Simulation summary

When Sr3Al2TiO9 (P-3m1, No. 164) is calculated with DFT (r2SCAN), the bulk modulus is 173 GPa. We ran r2SCAN+U on CsV(SO4)2 (P-3) and found that its bulk modulus is 30 GPa. We ran DFT (r2SCAN) on Sr2CaPd2 (Immm, No. 71) and found that its bulk modulus is 33 GPa. We ran DFT (r2SCAN) on PtCu2Au (Pmmm, No. 47) and found that its bulk modulus is 183 GPa. We ran DFT (r2SCAN) on Zr6CBi (R-3, No. 148) and found that its bulk modulus is 109 GPa. When Sr2Ir2Sn (C2/c, No. 15) is calculated with DFT (r2SCAN), the bulk modulus is 78 GPa. We ran DFT (r2SCAN) on Ga3Al5 (Fmmm, No. 69) and found that its bulk modulus is 78 GPa. We ran DFT (r2SCAN) on half-Heusler HoPdBi and found that its bulk modulus is 90 GPa.